* TaC (space group Fm-3m), free-standing 2.23 nm thick (100) film, 10 atomic layers, 300 K, current along [001]: RPBE on rescaled r2SCAN geometries (remark: not checked against measurements) ballistic Landauer conductance per unit width at μ − EF = -0.2 eV 23.6 G₀/nm, ballistic Landauer conductance per unit width at μ − EF = -0.1 eV 24.6 G₀/nm, ballistic Landauer conductance per unit width at μ − EF = +0.1 eV 26.8 G₀/nm, ballistic Landauer conductance per unit width at μ − EF = +0.2 eV 31.0 G₀/nm
* TaN (space group Fm-3m), free-standing 0.38 nm thick (111) film, 3 atomic layers, both faces Ta-terminated, 300 K, current along [1-21]: PBEsol + non-self-consistent spin-orbit coupling on rescaled r2SCAN geometries (remark: not checked against measurements) ballistic electrical conductance per unit transverse length 5.24 G₀/nm, Sharvin conductance per unit cross section GSh/A 1.07 ×10¹⁵ S/m², specific ballistic conductance (G/A) divided by its bulk value 0.675, CRTA conductivity divided by the bulk value at identical τ 0.427
* Al3 Sc1 (space group No. 221), freestanding 3.07-nm-thick (111)-oriented thin film, thickness: 13 atomic layers, top-side adsorbate: ordered F at 3.5 atoms/nm², temperature: 300 K, transport direction: [10-1]: PBEsol on rescaled r2SCAN geometries (remark: not checked against measurements) ballistic Landauer conductance per unit width at μ − EF = -0.2 eV 15.3 G₀/nm, ballistic Landauer conductance per unit width at μ − EF = -0.1 eV 14.2 G₀/nm, ballistic Landauer conductance per unit width at μ − EF = +0.1 eV 14.7 G₀/nm, ballistic Landauer conductance per unit width at μ − EF = +0.2 eV 14.3 G₀/nm
* Os1 Si1 (space group No. 221), freestanding 3.09-nm-thick (100)-oriented thin film, 21 atomic layers thick, Si-terminated top and bottom, current in the [010] direction at 300 K: PBEsol + non-self-consistent spin-orbit coupling on rescaled r2SCAN geometries (remark: not checked against measurements; functionals differ widely on its moments; run without spin, though it may be magnetic) ballistic electrical conductance per unit transverse length 19.1 G₀/nm, Sharvin conductance per unit cross section GSh/A 0.479 ×10¹⁵ S/m², specific ballistic conductance (G/A) divided by its bulk value 1.35, CRTA conductivity divided by the bulk value at identical τ 0.807
* NbSi2 (space group P6222), free-standing 0.37 nm thick (10-10) film, 5 atomic layers, both faces Si-terminated and cut 0.66 Å above the next Si layer, 300 K, current along [0001]: PBEsol on rescaled r2SCAN geometries (remark: not checked against measurements) ballistic Landauer conductance per unit width at μ − EF = +0.2 eV 2.55 G₀/nm
* Al3 Pd2 (space group No. 164), freestanding 0.44-nm-thick (10-10)-oriented thin film, 4 atomic layers thick, Al-terminated top and bottom, current in the [0001] direction at 300 K: PBEsol on rescaled r2SCAN geometries (remark: not checked against measurements; very sensitive to the Fermi level) ballistic electrical conductance per unit transverse length 1.23 G₀/nm, Sharvin conductance per unit cross section GSh/A 0.217 ×10¹⁵ S/m², specific ballistic conductance (G/A) divided by its bulk value 0.472, CRTA conductivity divided by the bulk value at identical τ 0.226
* Ru2Al3 (space group I4/mmm), free-standing 0.44 nm thick (110) film, 2 atomic layers, 300 K, current along [1-1-1]: PBEsol + non-self-consistent spin-orbit coupling on rescaled r2SCAN geometries (remark: not checked against measurements; functionals differ widely on its moments) ballistic electrical conductance per unit transverse length 3.08 G₀/nm, Sharvin conductance per unit cross section GSh/A 0.550 ×10¹⁵ S/m², specific ballistic conductance (G/A) divided by its bulk value 1.73, CRTA conductivity divided by the bulk value at identical τ 1.25
* WC (space group P-6m2), free-standing 1.28 nm thick (0001) film, 9 atomic layers, both faces W-terminated, with 6.8 O atoms/nm² adsorbed in an ordered layer on the top face, 300 K, current along [11-20]: RPBE on rescaled r2SCAN geometries (remark: not checked against measurements) ballistic Landauer conductance per unit width at μ − EF = -0.2 eV 6.11 G₀/nm, ballistic Landauer conductance per unit width at μ − EF = -0.1 eV 6.15 G₀/nm, ballistic Landauer conductance per unit width at μ − EF = +0.1 eV 5.39 G₀/nm, ballistic Landauer conductance per unit width at μ − EF = +0.2 eV 5.23 G₀/nm
* Mo1 P1 (space group No. 187), freestanding 3.02-nm-thick (0001)-oriented thin film, thickness 19 atomic layers, two Mo-terminated surfaces, plus an ordered top-side F adlayer, areal density 5.5 at./nm², T = 300 K, I ∥ [1-100]: PBEsol on rescaled r2SCAN geometries (remark: not checked against measurements) ballistic Landauer conductance per unit width at μ − EF = -0.2 eV 23.5 G₀/nm, ballistic Landauer conductance per unit width at μ − EF = -0.1 eV 23.3 G₀/nm, ballistic Landauer conductance per unit width at μ − EF = +0.1 eV 22.0 G₀/nm, ballistic Landauer conductance per unit width at μ − EF = +0.2 eV 21.1 G₀/nm
* Al2 Cu1 (space group No. 140), freestanding 1.1-nm-thick (100)-oriented thin film, 11 atomic planes, both surfaces truncated at the Al plane 1.09 Å above the next Al plane, ordered array of 3.5 F adatoms per nm² on the upper surface, current in the [001] direction at 300 K: PBEsol on rescaled r2SCAN geometries (remark: not checked against measurements; partly reconstructed from the ideal cut) ballistic Landauer conductance per unit width at μ − EF = -0.2 eV 12.7 G₀/nm, ballistic Landauer conductance per unit width at μ − EF = -0.1 eV 12.9 G₀/nm, ballistic Landauer conductance per unit width at μ − EF = +0.1 eV 11.4 G₀/nm, ballistic Landauer conductance per unit width at μ − EF = +0.2 eV 10.9 G₀/nm
* Ni2Si (space group Pnma), free-standing 0.74 nm thick (100) film, 18 atomic layers, both faces Ni-terminated and cut 0.63 Å above the next Ni layer, 300 K, current along [010]: PBEsol on rescaled r2SCAN geometries (remark: not checked against measurements) ballistic electrical conductance per unit transverse length 7.46 G₀/nm, Sharvin conductance per unit cross section GSh/A 0.781 ×10¹⁵ S/m², specific ballistic conductance (G/A) divided by its bulk value 1.18, CRTA conductivity divided by the bulk value at identical τ 1.06
* Al2 Au1 (space group No. 225), freestanding 1.49-nm-thick (110)-oriented thin film, conduction along [001] at 300 K, 7 atomic planes thick: PBEsol on rescaled r2SCAN geometries (remark: not checked against measurements) ballistic Landauer conductance per unit width at μ − EF = -0.2 eV 13.7 G₀/nm, ballistic Landauer conductance per unit width at μ − EF = -0.1 eV 13.1 G₀/nm, ballistic Landauer conductance per unit width at μ − EF = +0.1 eV 11.3 G₀/nm, ballistic Landauer conductance per unit width at μ − EF = +0.2 eV 9.65 G₀/nm